With DFT (r2SCAN), we obtain for intermetallic Ag3Cu3Sn2 (Pmm2) (at a (100) biaxial strain of -0.75%, indices referred to the ordered structure's axes) a DOS within ~0.4 eV of EF of 0.242 states/eV per atom.
With DFT (LDA), we obtain for a (100) slab of intermetallic CoFe (Cmmm) (d_slab = 8.3 Å) a total magnetic moment per atom of 2.1 Bohr magnetons per atom.
With DFT-PBE, we obtain for BaSeS (Cc) a bulk modulus of 32 GPa.
With LAK, we obtain for a (10-10) slab of WZ AlAs (d_slab = 13.8 Å) a conduction band minimum below the vacuum level of 3.6 eV. When AlAs (F-43m) is measured, the electron affinity is 3.5 eV (approximate value).
Calculations on Zr2Ca2SO5 (Pmn21) with DFT-PBE yield an average distance d_avg from S to the 3 nearest atoms of 2.633 Å.
Calculations on a neutral H interstitial in MoWSe4 (P-6m2) (24-atom cell) with DFT (r2SCAN) (remark: doubtful) yield a M_tot per cell of 0.312 Bohr magnetons and a highest spin moment of any atom of 0.074 Bohr magnetons.
With DFT-PBEsol, we obtain for Heusler AlMn2V (Fm-3m) (remark: doubtful) a volume of 12 Å³ per atom.
With DFT-PBEsol, we obtain for RuCoGeSi (P21) a length of lattice vector a of 4.621 Å, a unit cell dimension b of 4.678 Å, a c lattice constant of 4.648 Å, a crystal density of 8.620 g cm⁻³, an average distance from each atom to its closest neighbor of 2.346 Å and a β angle of the conventional unit cell of 90.98 deg.
Calculations on a neutral Va(P) center (site 4 of 4) in indium gallium aluminum phosphide (In2GaAl3P6) (Cm) (36-atom supercell, referenced to the pure elements) with DFT-PBE yield a formation enthalpy of 2.8 eV.
With DFT-PBE, we obtain for a (11-20) slab of rhombohedral perovskite GaLaO3 (d_slab = 8.4 Å) a surface formation energy of 0.9 J/m2.
Calculations on Si5CGe4 (R3m) with DFT-PBEsol (remark: without LO-TO splitting) yield a highest-frequency Γ mode without LO–TO splitting of 625 cm⁻¹.
With hybrid DFT (HSE06), we obtain for a 2D sheet of indium iodide (InI) an ionization energy of 5.3 eV.
With DFT-PBE, we obtain for the (11-20) surface of NaAgClBr (R3m) (6.2 Å film) a surface formation energy of 0.2 J/m2.
With DFT (LDA), we obtain for a (100) slab of strontium silver aluminum antimonide (SrAg2AlSb) (I4mm) (d_slab = 8.9 Å) (remark: doubtful) a DOS within ~0.2 eV of EF of 0.412 states/eV per atom.
Calculations on a Pb(In) center in ordered In0.5Ga0.5AlO3 (Cm) (1-in-4 replacement) with DFT-PBEsol yield a substitutional energy of 3.0 eV.
With PET-OMat-S (machine-learned potential), we obtain for ordered ZnSi0.5Ge0.5N2 (Pc) a bulk modulus of 174 GPa.